DFT results

- B at the Σ5 (210)[001] symmetric tilt grain boundary in bcc Mo, substituting on the most compressed Mo site, one solute atom per 0.89 nm²: r2SCAN (remark: this method missed its lab check) E<sub>seg</sub> vs. interstitial solute in bulk Mo (E<sub>seg</sub> < 0: segregation favored) -1.02 eV